According to r2SCAN+rVV10, substoichiometric polar Pca2_1 Hf0.5Zr0.5O2 with uncompensated oxygen vacancies occupying 1.56% of the O sublattice ((001) film, +2% biaxial strain, one Hf16Zr16O63 SQS) has a density of 8.038 g/cm^3 and an effective infrared-active mode frequency of 290 cm⁻¹.